Simulation summary

## MgNaKSiS4 (space group I222, no. 23)
r2SCAN+D3(BJ)-ATM results
average high-frequency dielectric constant: 4.019
static refractive index n(0) averaged over directions: 2.005

## Sc4Te3SeS3 (space group C2, no. 5)
PBEsol results
remark: doubtful
average high-frequency dielectric constant: 13.94
static refractive index n(0) averaged over directions: 3.733

## Ga2MgSiO6 (space group R3, no. 146)
EV93 results
average high-frequency dielectric constant: 3.588
static refractive index n(0) averaged over directions: 1.894
linear birefringence (e-ray index minus o-ray index): -0.022

## Ca2Sr4P3At3 (space group C2/m, no. 12)
r2SCAN results
average high-frequency dielectric constant: 5.471
static refractive index n(0) averaged over directions: 2.339

## Ba3P2O2Se6 (space group P-3m1, no. 164), biaxial ε∥ = +0.75%, (0001) plane
PBEsol results
remark: doubtful
average high-frequency dielectric constant: 5.459
static refractive index n(0) averaged over directions: 2.337

## Be4Li2NaKP4 (space group C2/m, no. 12)
r2SCAN results
average high-frequency dielectric constant: 6.999
static refractive index n(0) averaged over directions: 2.646

## Ir2As2TeSe (space group P2_1, no. 4)
LDA results
average high-frequency dielectric constant: 19.15
static refractive index n(0) averaged over directions: 4.377

## LuY3O8 (space group Cm, no. 8)
PBEsol results
average high-frequency dielectric constant: 4.259
static refractive index n(0) averaged over directions: 2.064

## Zn4Be2S2TeSe3 (space group C2, no. 5)
r2SCAN+D3(BJ) results
average high-frequency dielectric constant: 6.148
static refractive index n(0) averaged over directions: 2.479

## Tl3BO3 (space group P6_3/m, no. 176)
r2SCAN+D3(BJ)-ATM results
average high-frequency dielectric constant: 5.449
static refractive index n(0) averaged over directions: 2.334

## TlNa2AsSe4 (space group I-42m, no. 121)
PBEsol results
average high-frequency dielectric constant: 6.961
static refractive index n(0) averaged over directions: 2.638

## CsHSe (space group P2_1/m, no. 11)
r2SCAN results
average high-frequency dielectric constant: 2.847
static refractive index n(0) averaged over directions: 1.687

## RhAgRb2F6 (space group Fm-3m, no. 225)
r2SCAN results
average high-frequency dielectric constant: 3.147
static refractive index n(0) averaged over directions: 1.774
linear birefringence (e-ray index minus o-ray index): 0.000

## Al2GaPO7 (space group Cm)
r2SCAN+D4 results
average high-frequency dielectric constant: 2.910
static refractive index n(0) averaged over directions: 1.706

## Zn2PbBeS4 (space group I-42m, no. 121)
AK13 results
average high-frequency dielectric constant: 5.481
static refractive index n(0) averaged over directions: 2.341
linear birefringence (e-ray index minus o-ray index): -0.201

## Ir4SbAs3Se4 (space group R3, no. 146)
N12 results
average high-frequency dielectric constant: 17.60
static refractive index n(0) averaged over directions: 4.196

## SnZn2SiSbP3 (space group P1, no. 1)
PBEsol results
remark: doubtful
average high-frequency dielectric constant: 13.79
static refractive index n(0) averaged over directions: 3.713

## Mg4Ga2AsPN8 (space group Pm)
LDA results
average high-frequency dielectric constant: 4.805
static refractive index n(0) averaged over directions: 2.192

## Al4GaInP2As4 (space group Cm, no. 8), biaxial ε∥ = +1%, (100) plane
r2SCAN+D3(BJ)-ATM results
average high-frequency dielectric constant: 8.843
static refractive index n(0) averaged over directions: 2.974

## Na2CuPS4 (space group I-4)
PBEsol results
average high-frequency dielectric constant: 5.660
static refractive index n(0) averaged over directions: 2.379
linear birefringence (e-ray index minus o-ray index): -0.100

## PdZrSr2O6 (space group Fm-3m, no. 225)
PBEsol results
average high-frequency dielectric constant: 6.272
static refractive index n(0) averaged over directions: 2.504
linear birefringence (e-ray index minus o-ray index): 0.000

## Al2Ga4AsP5 (space group Cm, no. 8)
r2SCAN results
average high-frequency dielectric constant: 8.787
static refractive index n(0) averaged over directions: 2.964

## HfO2 (space group P4_2/nmc, no. 137), biaxial ε∥ = -2.4%, (100) plane
r2SCAN results
average high-frequency dielectric constant: 4.778
static refractive index n(0) averaged over directions: 2.186
observed: unstrained HfO2 (phase not stated): electronic permittivity = 4 (refractive index squared), refractive index = 1.95 (infrared)

## CsAsS2 (space group Cm)
PBEsol results
average high-frequency dielectric constant: 10.19
static refractive index n(0) averaged over directions: 3.192